Ni2Al3 (space group P-3m1), interstitial O, most stable site, O next to 4 Al, host Ni displaced off the lattice sites, O taken from O2 gas; PBEsol on rescaled r2SCAN geometries (remark: not checked against measurements); solution energy without ZPE correction -2.52 eV; ZPE-corrected solution energy (ZPE from r2SCAN) -2.50 eV
Cl substituting for Ti at the metastable form of the coincidence interface of C54 TiSi2(001) with N-terminated wurtzite AlN(000-1), one solute atom per 0.79 nm², matched at 4:9 surface cells, rotated by 0.1°, AlN strained by 2.5% and 1.9%, with a the shortest axis and c the longest; DFT (r2SCAN) (remark: this method missed its lab check; an idealized interface, with no sites tried inside the AlN; the clean interface may be only metastable; a lower, rearranged form isn't counted; the conductor would break within itself first); effect of solute on work of separation, per solute atom, Rice-Wang (positive = cohesion-enhancing, negative = embrittling), TiSi<sub>2</sub>-side fracture surface carrying the solute -2.27 eV; W<sub>sep</sub>(segregated) − W<sub>sep</sub>(clean) per unit area, solute on the TiSi<sub>2</sub> fracture surface -0.46 J/m²
InGaZnO<sub>4</sub> (amorphous), In atom (bonded to 7 O; 2.75 Å from the defect) at interstitial H (charge +1; as a hydroxyl; nearest metals Zn at 2.2 Å, Zn at 2.4 Å, Zn at 2.7 Å, In at 2.7 Å and In at 2.9 Å); HSE06 on r2SCAN geometries (remark: such values missed their lab check, which had only other elements; a learned potential made the glass); ¹¹⁵In quadrupolar coupling constant C_Q -238 MHz
elementary step CH<sub>2</sub>NH* → CH<sub>2</sub>* + NH* on NiSi(111) with mixed Ni/Si termination; harmonic transition-state theory on RPBE//rev-vdW-DF2; log₁₀ of the forward rate constant k<sub>f</sub> (s⁻¹) at 200 °C 2.6; log₁₀ of the forward rate constant k<sub>f</sub> (s⁻¹) at 300 °C 4.6; log₁₀ of the forward rate constant k<sub>f</sub> (s⁻¹) at 400 °C 6.0; 300 °C reverse rate constant per site at unit coverages, log10(k/s⁻¹) 1.5; log10 of the reactive sticking coefficient at 300 °C -0.1
gas-phase dipolar dissociation e⁻ + Sc(OH) → Sc⁺ + OH⁻ + e⁻; CCSD(T)//ωB97X-D3(BJ) (remark: not checked against measurements); thermochemical threshold at 0 K 9.89 eV
interstitial H in amorphous In-Ga-O with an In/Ga atomic ratio of 1/2, model 7 (180 atoms/cell); DFT (r2SCAN) (remark: a learned potential made the glass; not checked against measurements); mean ΔE over all O sites (reference: most stable form found), charge +1 0.89 eV; root-mean-square deviation of the site energy from its mean over all O sites, q = +1 0.40 eV
Si2N2O (space group Cmc21), Al on Si's site next to a vacancy of N, charge -1, spin 1/2, about C1 symmetry, nucleus: Al with 1 O at 1.73 Å and 2 N at 1.85 to 1.86 Å, part of the defect, 2.69 Å from the atom with the most spin; DD-PBE0 on HSE06 geometries; ²⁷Al quadrupolar coupling constant 7.20 MHz; Voronoi atomic spin population ρ 0.098 electrons
bare (001) face of TiSi<sub>2</sub> in the C54 structure (Strukturbericht notation), reaction Hf(NMe2)4 → Hf(NMe2)3* + NMe2* (Hf(NMe2)4 = tetrakis(dimethylamido)hafnium) at a full inhibitor layer of trimethoxy(propyl)silane (bound by Si(nPr)(OMe)3 → SiC5H13O2* + CH3O*; 1.3 per nm²), A = 1.57 nm², P = 10 Pa; transition-state theory on r2SCAN+rVV10 (remark: not checked against measurements; from a constrained structure, not a true saddle; the slab has a lower form; with estimated vibrations); log10 of the forward prefactor in s⁻¹ at 250 °C, with the adsorbed state as the initial state 8.1; lg(k/s⁻¹) for the reaction starting from the adsorbed state, 250 °C -10.8